| formula | space group | functional | vdW-corrected r2SCAN ω_min over optical modes at Γ and cell-doubling modes [cm^-1] |
|---|---|---|---|
| imiterite (Ag2HgS2) | - | r2SCAN+rVV10 | 21 |
| silver sulfide AgS2 | Pa-3, no. 205 | r2SCAN+rVV10 | 49 |